Simulation summary

DFT-PBEsol predicts that Ta_5 on fully CH3-terminated Si(111) (one CH3 on each top Si atom) (putative global minimum, unreacted with the surface) (remark: the same calculation in r2SCAN+rVV10 missed its lab check; rests on an intact structure that is metastable against reacting with the surface) has an energy per atom relative to the bulk metal of 3.50 eV, a binding energy per atom against free atoms (positive if bound) of 5.43 eV and an energy to split into adsorbed clusters of 3 and 2 atoms of 6.38 eV.